Computed values

r²SCAN predicts that Sc6S5 in C2/m, No. 12 has a clean-limit London penetration depth (r2SCAN, with any spin-orbit correction) of 94 nm, a coherence length ξ of the defect-free superconductor from r2SCAN, with any correction for spin-orbit interaction of 2047 nm, a r2SCAN λ⟨ω²⟩ with spin-orbit correction where applied of 234 meV² and an electron-phonon-coupling-weighted log-average phonon energy of 21.5 meV. r²SCAN gives In4As3S in I-42m, No. 121 a clean-limit London penetration depth (r2SCAN, with any spin-orbit correction) of 71 nm, a coherence length ξ of the defect-free superconductor from r2SCAN, with any correction for spin-orbit interaction of 1773 nm, a λ × mean-squared phonon energy of 98.9 meV² and an Allen-Dynes logarithmic average frequency ωln (r2SCAN, any SOC correction included) of 9.1 meV. r²SCAN predicts that Sr2Mg2Zn15 in R-3m, No. 166 has a clean-limit London penetration depth (r2SCAN, with any spin-orbit correction) of 50 nm, a coherence length ξ of the defect-free superconductor from r2SCAN, with any correction for spin-orbit interaction of 783 nm, a r2SCAN λ⟨ω²⟩ with spin-orbit correction where applied of 116 meV² and an Allen-Dynes logarithmic average frequency ωln (r2SCAN, any SOC correction included) of 13.2 meV. r²SCAN gives Tb4Se5 in I4/m, No. 87 a clean-limit London penetration depth (r2SCAN, with any spin-orbit correction) of 59 nm, a coherence length ξ of the defect-free superconductor from r2SCAN, with any correction for spin-orbit interaction of 6160 nm, a r2SCAN λ⟨ω²⟩ with spin-orbit correction where applied of 79 meV² and an Allen-Dynes logarithmic average frequency ωln (r2SCAN, any SOC correction included) of 12.7 meV. r²SCAN gives Sc4TiN5 in I4/m a clean-limit London penetration depth (r2SCAN, with any spin-orbit correction) of 57 nm, a coherence length ξ of the defect-free superconductor from r2SCAN, with any correction for spin-orbit interaction of 4490 nm, a r2SCAN λ⟨ω²⟩ with spin-orbit correction where applied of 748 meV² and an Allen-Dynes logarithmic average frequency ωln (r2SCAN, any SOC correction included) of 38.9 meV. r²SCAN gives CaLaGa2 in Amm2, No. 38 a clean-limit London penetration depth (r2SCAN, with any spin-orbit correction) of 100 nm, a coherence length ξ of the defect-free superconductor from r2SCAN, with any correction for spin-orbit interaction of 298 nm, a λ × mean-squared phonon energy of 87.1 meV² and an Allen-Dynes logarithmic average frequency ωln (r2SCAN, any SOC correction included) of 11.5 meV. r²SCAN predicts that Ni2PdSi4 in R-3m, No. 166 has a clean-limit London penetration depth (r2SCAN, with any spin-orbit correction) of 39 nm, a coherence length ξ of the defect-free superconductor from r2SCAN, with any correction for spin-orbit interaction of 2104 nm, a r2SCAN λ⟨ω²⟩ with spin-orbit correction where applied of 274 meV² and an Allen-Dynes logarithmic average frequency ωln (r2SCAN, any SOC correction included) of 17.5 meV. r²SCAN predicts that Ti3N2 in R-3c has a clean-limit London penetration depth (r2SCAN, with any spin-orbit correction) of 79 nm, a coherence length ξ of the defect-free superconductor from r2SCAN, with any correction for spin-orbit interaction of 973 nm, a r2SCAN λ⟨ω²⟩ with spin-orbit correction where applied of 569 meV² and an electron-phonon-coupling-weighted log-average phonon energy of 32.9 meV. r²SCAN gives Nb3Mo2Ru in Cmmm, No. 65 a clean-limit London penetration depth (r2SCAN, with any spin-orbit correction) of 44 nm, a coherence length ξ of the defect-free superconductor from r2SCAN, with any correction for spin-orbit interaction of 2320 nm, a r2SCAN λ⟨ω²⟩ with spin-orbit correction where applied of 201 meV² and an Allen-Dynes logarithmic average frequency ωln (r2SCAN, any SOC correction included) of 21.3 meV. r²SCAN predicts that YSc4O in Cmcm, No. 63 has a clean-limit London penetration depth (r2SCAN, with any spin-orbit correction) of 105 nm, a coherence length ξ of the defect-free superconductor from r2SCAN, with any correction for spin-orbit interaction of 331 nm, a r2SCAN λ⟨ω²⟩ with spin-orbit correction where applied of 180 meV² and an electron-phonon-coupling-weighted log-average phonon energy of 15.7 meV. r²SCAN gives MgZr3N in Pm-3m, No. 221 a clean-limit London penetration depth (r2SCAN, with any spin-orbit correction) of 62 nm, a coherence length ξ of the defect-free superconductor from r2SCAN, with any correction for spin-orbit interaction of 2092 nm, a r2SCAN λ⟨ω²⟩ with spin-orbit correction where applied of 250 meV², an Allen-Dynes logarithmic average frequency ωln (r2SCAN, any SOC correction included) of 18.0 meV and a defect-free depairing current density jdp of 1.24 MA/cm². r²SCAN gives Rh3S8 in R-3, No. 148 a clean-limit London penetration depth (r2SCAN, with any spin-orbit correction) of 108 nm, a coherence length ξ of the defect-free superconductor from r2SCAN, with any correction for spin-orbit interaction of 700 nm, a r2SCAN λ⟨ω²⟩ with spin-orbit correction where applied of 375 meV² and an Allen-Dynes logarithmic average frequency ωln (r2SCAN, any SOC correction included) of 24.8 meV.